First-principles data

When orthorhombic V₁₂CrSi₃ in Pmmm is calculated with r²SCAN, the mean V Bader volume is 11.4 Å^3, the mean Cr Bader volume is 15.0 Å^3 and the mean Si Bader volume is 17.7 Å^3.

When monoclinic Mg₃Pd₆Pt in P2₁/m is calculated with r²SCAN, the mean Mg Bader volume is 5.5 Å^3, the mean Pd Bader volume is 19.8 Å^3 and the mean Pt Bader volume is 18.8 Å^3.

We ran r²SCAN+U on heterosite ferric orthophosphate and found that its mean Fe Bader volume is 7.9 Å^3, its mean P Bader volume is 2.8 Å^3 and its mean O Bader volume is 13.9 Å^3.

We ran r²SCAN on rhombohedral KLi₆SbO₆ in R-3m and found that its mean K Bader volume is 17.6 Å^3, its mean Li Bader volume is 2.9 Å^3, its mean Sb Bader volume is 9.2 Å^3 and its mean O Bader volume is 15.9 Å^3.